DFT results

LiAgSn2 [P-3m1], P = 0.5 GPa; DFT (PBE); DOS within ~0.2 eV of EF 0.386 states/eV per atom; mean Fermi velocity ⟨vF⟩ 9.516 10⁵ m/s
Cr3GaB4 [Pmmm], +2.4% biaxial strain in the (001) plane; DFT (PBE); DOS within ~0.2 eV of EF 0.595 states/eV per atom
orthorhombic nickel germanide [Pnma]; PBE+rVV10L; DOS within ~0.2 eV of EF 0.292 states/eV per atom
ZrMoN2 [P4/mmm]; AM05; DOS within ~0.2 eV of EF 0.615 states/eV per atom; mean Fermi velocity ⟨vF⟩ 5.113 10⁵ m/s
AgGaSSe [P-6m2]; DFT-LDA; DOS within ~0.2 eV of EF 0.451 states/eV per atom
WMoN2 [P-3m1]; r2SCAN meta-GGA; DOS within ~0.2 eV of EF 0.429 states/eV per atom; mean Fermi velocity ⟨vF⟩ 7.479 10⁵ m/s
RuCrCN [P63mc]; DFT-LDA; DOS within ~0.2 eV of EF 0.709 states/eV per atom
NiAs-type chromium monotelluride; DFT-LDA; DOS within ~0.2 eV of EF 0.737 states/eV per atom; mean Fermi velocity ⟨vF⟩ 3.751 10⁵ m/s; spin polarization near EF 37.77 %; highest spin magnetic moment among all atomic sites 3.377 Bohr magnetons; vs lab value: ordered moment 2.45 μB (NiAs type, for Cr)
TaV2CN2 [Amm2], -2.4% biaxial strain in the (001) plane, other dimensions held; DFT-LDA; DOS within ~0.2 eV of EF 0.557 states/eV per atom
LaPdGa2 [Cmmm], -2% [001] uniaxial strain; PBE+rVV10L; DOS within ~0.2 eV of EF 0.648 states/eV per atom
SnGe [P3m1]; MS2; DOS within ~0.2 eV of EF 0.100 states/eV per atom
PdNi3Si4 [Pm], +2% [001] uniaxial strain, lateral dimensions fixed; DFT (PBEsol) (remark: doubtful: the k-mesh, or the interpolation on it, may be too coarse); DOS within ~0.2 eV of EF 0.308 states/eV per atom
VPt2Se6 [P-3m1], in the unit cell of VSn2Se6; rev-vdW-DF2; DOS within ~0.2 eV of EF 0.358 states/eV per atom; spin polarization near EF 79.45 %; highest spin magnetic moment among all atomic sites 1.471 Bohr magnetons
NbWO5 [I4mm]; DFT (PBEsol); DOS within ~0.2 eV of EF 0.271 states/eV per atom
InCu3O2 [R-3m]; DFT (PBE); DOS within ~0.2 eV of EF 0.073 states/eV per atom
VTi2C2N [P-3m1], in the unit cell of HfTi2C2N; DFT (PBEsol); DOS within ~0.2 eV of EF 0.336 states/eV per atom; orientationally averaged unscreened plasma frequency 3.785 eV; free-carrier plasma energy in the ab plane 4.152 eV; bare c-axis plasma frequency ωp,c 2.919 eV; directionally averaged resistivity–mean free path product 16.16 10⁻¹⁶ Ω m²; resistivity–mean free path product in the basal plane 13.66 10⁻¹⁶ Ω m²
LiNi [Pm-3m]; DFT (PBE); DOS within ~0.2 eV of EF 0.836 states/eV per atom
B20 RhSn, +0.5% [110] uniaxial strain; DFT (PBEsol) (remark: doubtful); DOS within ~0.2 eV of EF 0.248 states/eV per atom
TiPtS2Se2 [P2/m], in the unit cell of SnPtS2Se2; r2SCAN+rVV10 (remark: doubtful); DOS within ~0.2 eV of EF 0.225 states/eV per atom
CoSi (cobalt monosilicide) [Fm-3m]; DFT (PBEsol); DOS within ~0.2 eV of EF 0.716 states/eV per atom; mean Fermi velocity ⟨vF⟩ 4.443 10⁵ m/s; total energy with respect to the P213 structure 760.8 meV/atom
CoNiTe2 [P-3m1], P = 10 GPa; DFT-LDA; DOS within ~0.2 eV of EF 0.708 states/eV per atom; mean Fermi velocity ⟨vF⟩ 3.576 10⁵ m/s
Sc [Im-3m]; rVV10; DOS within ~0.2 eV of EF 2.564 states/eV per atom; mean Fermi velocity ⟨vF⟩ 2.282 10⁵ m/s
TaNb3As2P2 [Pmm2]; AM05; DOS within ~0.2 eV of EF 0.171 states/eV per atom
SbB3P4 [R3m], P = 3 GPa; GFN1-xTB (tight binding); DOS within ~0.2 eV of EF 0.171 states/eV per atom